DFT results

orthorhombic ZrMo3CN (Imm2, #44) by vdW-DF-cx (remark: doubtful: it includes the strain energy of another functional's geometry) → formation energy -0.55 eV/atom
trigonal Cd2SnS3 (P-3m1, #164) by mBJ → hole mass (harmonic mean over directions) 0.627 m_e
rhombohedral ordered Mg0.2Zn0.8S0.6Te0.4 (R3m, #160) by r2SCAN meta-GGA → theoretical smallest direct gap 0.835 eV
orthorhombic La3Y3Zn3Mg2Al (Imm2, #44) by r2SCAN meta-GGA → lowest optical phonon at the zone centre (negative if imaginary) 44.45 cm⁻¹